tetragonal Cu1 La2 Pt4 Sb3 [P-4m2, no. 115] by r2SCAN meta-GGA -> worst-axis ρ_0λ 53.7 ×10⁻¹⁶ Ω m²
monoclinic Ga3 Ge1 Pt8 [Pm, no. 6] by r2SCAN meta-GGA -> worst-axis ρ_0λ 37.4 ×10⁻¹⁶ Ω m²
orthorhombic Ca2 In5 Sn1 [Pbam, no. 55] by r2SCAN meta-GGA -> worst-axis ρ_0λ 12.9 ×10⁻¹⁶ Ω m²
monoclinic Mg1 N6 Sc2 Zr3 [C2/m, no. 12] by r2SCAN meta-GGA -> worst-axis ρ_0λ 15.6 ×10⁻¹⁶ Ω m²
orthorhombic N2 Rh1 Ti4 [Cmcm, no. 63] by r2SCAN meta-GGA -> worst-axis ρ_0λ 38.3 ×10⁻¹⁶ Ω m²
tetragonal Au3 Ba2 In4 Pd1 [P-4m2, no. 115] by r2SCAN meta-GGA -> worst-axis ρ_0λ 27.4 ×10⁻¹⁶ Ω m²
tetragonal Al2 Cu2 Zr1 [I4/mmm, no. 139] by r2SCAN meta-GGA -> worst-axis ρ_0λ 12.4 ×10⁻¹⁶ Ω m²
tetragonal Cr1 Fe1 La1 P2 [I-4m2, no. 119] by r2SCAN meta-GGA -> worst-axis ρ_0λ 45.2 ×10⁻¹⁶ Ω m², spin polarization P of the electric current 15 %
orthorhombic Ag2 La1 Zn10 [Fmmm, no. 69] by r2SCAN meta-GGA -> worst-axis ρ_0λ 16.9 ×10⁻¹⁶ Ω m²
tetragonal Ag2 Yb3 [P4/mbm, no. 127] by r2SCAN meta-GGA -> worst-axis ρ_0λ 25.2 ×10⁻¹⁶ Ω m²
SrAu2In [R-3m] by r2SCAN meta-GGA -> worst-axis ρ_0λ 22.3 ×10⁻¹⁶ Ω m²
hexagonal Cu3 Ta4 [P6/mmm, no. 191] by r2SCAN meta-GGA -> worst-axis ρ_0λ 15.4 ×10⁻¹⁶ Ω m²
monoclinic C3 W2 Yb2 [C2/m, no. 12] by r2SCAN meta-GGA -> worst-axis ρ_0λ 34.1 ×10⁻¹⁶ Ω m², spin polarization P of the electric current 50 %
monoclinic Bi1 In1 Pd4 [C2/m, no. 12] by r2SCAN meta-GGA -> worst-axis ρ_0λ 14.1 ×10⁻¹⁶ Ω m²
tetragonal Al5 Fe1 Ni4 [P4/mmm, no. 123] by r2SCAN meta-GGA -> worst-axis ρ_0λ 17.6 ×10⁻¹⁶ Ω m²
monoclinic As2 Ge1 La6 S3 [C2/m, no. 12] by r2SCAN+rVV10 -> worst-axis ρ_0λ 27.5 ×10⁻¹⁶ Ω m²
tetragonal Ge1 La2 Ni4 P3 [P4mm, no. 99] by r2SCAN meta-GGA -> worst-axis ρ_0λ 15.1 ×10⁻¹⁶ Ω m²
rhombohedral Hf1 In1 Te2 [R3m, no. 160] by r2SCAN+rVV10 -> worst-axis ρ_0λ 58.1 ×10⁻¹⁶ Ω m²
orthorhombic Au1 Ga1 Mn1 [Immm, no. 71] by r2SCAN meta-GGA -> worst-axis ρ_0λ 28.8 ×10⁻¹⁶ Ω m²
orthorhombic La6 Ru1 Zn2 [Amm2, no. 38] by r2SCAN meta-GGA -> worst-axis ρ_0λ 48.7 ×10⁻¹⁶ Ω m²
monoclinic In2 Nb2 Ti3 [C2/m, no. 12] by r2SCAN meta-GGA -> worst-axis ρ_0λ 33.6 ×10⁻¹⁶ Ω m², spin polarization P of the electric current 14 %
rhombohedral Cr1 Pt2 Sn4 [R-3m, no. 166] by r2SCAN meta-GGA -> worst-axis ρ_0λ 26.4 ×10⁻¹⁶ Ω m², spin polarization P of the electric current 15 %
orthorhombic As1 Mn2 [Pnma, no. 62] by r2SCAN meta-GGA -> worst-axis ρ_0λ 61.7 ×10⁻¹⁶ Ω m², spin polarization P of the electric current 36 %
orthorhombic As2 Na1 Pd5 [Immm, no. 71] by r2SCAN meta-GGA -> worst-axis ρ_0λ 27.4 ×10⁻¹⁶ Ω m²
tetragonal Cu1 Ge4 Ir3 Sr2 [P-4m2, no. 115] by r2SCAN meta-GGA -> worst-axis ρ_0λ 45.5 ×10⁻¹⁶ Ω m²
La2RhGe2 [C2/m] by r2SCAN meta-GGA -> worst-axis ρ_0λ 36.2 ×10⁻¹⁶ Ω m²
monoclinic In1 Se1 Te2 Y4 [P2/m, no. 10] by r2SCAN+rVV10 -> worst-axis ρ_0λ 29.4 ×10⁻¹⁶ Ω m²
FeIr3 [Pmmm] by r2SCAN meta-GGA -> worst-axis ρ_0λ 13.7 ×10⁻¹⁶ Ω m²
orthorhombic Al2 Ho1 Ni1 [Cmcm, no. 63] by r2SCAN meta-GGA -> worst-axis ρ_0λ 25.9 ×10⁻¹⁶ Ω m²
rhombohedral Ba1 Pt9 Sc2 [R-3m, no. 166] by r2SCAN meta-GGA -> worst-axis ρ_0λ 24.8 ×10⁻¹⁶ Ω m²
tetragonal Mg1 P2 Rh5 Sc1 [P4/mmm, no. 123] by r2SCAN meta-GGA -> worst-axis ρ_0λ 12.1 ×10⁻¹⁶ Ω m²
SrPd3AgIn [P-6m2] by r2SCAN meta-GGA -> worst-axis ρ_0λ 25.7 ×10⁻¹⁶ Ω m²